Computed values

Formula & Space group & System & Method & Remark & Result \\
\hline
(001) silicon with a Si$_4$O$_5$N$_2$ overlayer & - & Si dangling bond (backed by three Si, a centre of the Pb family) with added SH near the interface, 0.9 angstroms inside the silicon from interface 1 & r2SCAN & one site in one model; one charge is only metastable; a lower structure may be missing; the passivant also bonds to other atoms; the same calculation in HSE06 missed its lab check & E(+1/0) − E$_V$, with E$_V$ of Si -1.68 eV \\
Ta2N & P-31m & K migration by the vacancy mechanism, on Ta's site, paired with a vacancy of Ta & r2SCAN & - & Bader charge on K at the saddle point 0.54 e; magnetic moment of K at the transition state 0 μ_B; transition-state relaxation volume 7.2 Å3; minimum K-N distance at the transition state 2.32 Å; minimum K-Ta distance at the transition state 2.96 Å \\
corundum (Al$_2$O$_3$) & - & Mg-C pair (MgAl–CAl), charge +2, spin 1, about C1 symmetry, nucleus: C with 3 O at 1.29 to 1.30 Å, part of the defect, 2.83 Å from the atom with the most spin & r²SCAN on HSE06 geometries & - & Voronoi atomic spin population ρ 0.001 electrons \\
vacuum-separated HfO$_2$ (101) slab containing 8 cation planes and constructed from the non-centrosymmetric orthorhombic structure (space group Pca2_1) & - & polar axis along c, N-for-O substitution on the positive face and H⁺ adsorption on the negative face, 1 of each per 36 Å² cell & r²SCAN+rVV10 & not checked against measurements; the bare film is only metastable & energy change relative to the clean slab per surface charge pair added, with NH$_3$ uptake and H$_2$O release (negative if favourable) -0.063 eV \\
adsorbed CH$_3$CHCH$_2$ → adsorbed CH$_3$CCH$_2$ + adsorbed H on θ-CuAl$_2$(101) with Al/Cu termination & - & - & RPBE//rev-vdW-DF2 & the reactant is unbound in this method, so this means little & E$_a$ from the adsorbed reactant 1.27 eV \\
NbAl3 & I4/mmm & D022 structure, in tension along [101], other stresses relaxed & r2SCAN & - & transverse strain ε$_⊥$ orthogonal to [010] and the load under an applied tensile strain of 15% -1.0 %; transverse strain ε$_⊥$ orthogonal to [010] and the load under an applied tensile strain of 17.5% -0.6 %; transverse strain ε$_⊥$ orthogonal to [010] and the load under an applied tensile strain of 20% 0.0 % \\
O-deficient orthorhombic Pca2_1 ZrO$_2$ with uncompensated vacancies on 3.12% of the O sites & - & (001) film at 0% biaxial strain, Zr32O62 cell, lowest unconstrained path found for polarization reversal in 32 formula units & HSE06 on r²SCAN+rVV10 geometries & not checked against measurements; a path that begins at a vacancy wasn't tried & ferroelectric switching barrier 40.4 meV per formula unit \\
Mo(CO)6/SiH2I2 thermal ALD of MoSi2 on Mo/Si-terminated tetragonal MoSi2(110) & - & doses: 10 Pa for 2 s then 100 Pa for 10 s, with 5 s purges & a mean-field microkinetic model on rev-vdW-DF2 (worse than guessing on published processes) & this model missed its lab check; growth from the precursor alone may be false; the model has no sink for the precursor's carbon, so any that stays limits growth; some by-products' volatility is assumed; no growth of MoSi2, with solid SiO2 favoured; that may be false, as this functional puts deposition too far uphill & net Mo gain per ALD cycle at a substrate temperature of 200 °C 0.070 atoms/nm²; net Si gain per ALD cycle at a substrate temperature of 200 °C 0.14 atoms/nm² \\